Simulation summary

crystal; system; functional; remark; average first-shell distance around cadmium [Å]; minimum nearest-neighbour distance of Cd [Å]; maximum Cd–ligand bond length [Å]; Cd displacement from the substitutional site [Å]; average nearest-neighbor distance of the replaced atom in the undoped crystal [Å]
bulk ZnO (P63mc) in which cadmium occupies 6.25% of the zinc positions (impurity density 2.6×10²¹ cm⁻³); periodic array of neutral dopants, at the undoped r2SCAN lattice, site symmetry 3m; r2SCAN; not checked against measurements; 2.138; 2.131; 2.160; 0.05; 1.973